Simulation summary

PBEsol ΔSCF on r²SCAN+rVV10 geometries run on distorted, bare (100) slab of cubic TaN, surface Ta atom (bonded to 5 N, and to N of the adsorbate; 0.5 Å below the adsorbate-free surface's top heavy atom) beside reacted SiMe3(NMe2) (split into C3H9Si (on N) and C2H6N (on Ta)), coverage 0.65 per nm² (remark: its lab check passed, but had no case like this; the thin slab distorts; the surface is metastable, as it has a lower form; the slab is probably too thin, so it may be 0.4 eV off; its calibration, in a metal, may not carry over; other products may be lower) finished: Ta 4f7/2 core-level binding energy relative to EF (calibrated against one experimental peak) = 23.67 eV
RPBE ΔSCF on r²SCAN+rVV10 geometries run on (2×2)-O_hcp/Ru(0001) at θ_O = 0.25, Ta atom (bonded to 5 N) of intact adsorbed Ta(NMe2)5, coverage 0.99 per nm² (remark: its lab check passed, but had no case like this; its calibration, in a metal, may not carry over; less sure for a transition metal in a compound) finished: Ta 4f7/2 core-level binding energy relative to EF (calibrated against one experimental peak) = 24.25 eV